Simulation summary

GGA-PBEsol gives tetragonal Al$_2$AgTi (P4/mmm, No. 123) an elastic constant C$_{13}$ of 104.6 GPa, an elastic constant C$_{33}$ of 137.0 GPa, an elastic constant C$_{44}$ of 78.26 GPa, an orientationally averaged unscreened plasma frequency of 4.260 eV, a basal-plane Drude plasma energy ħω_p of 4.153 eV and a Drude plasma frequency for light polarized along c of 4.467 eV.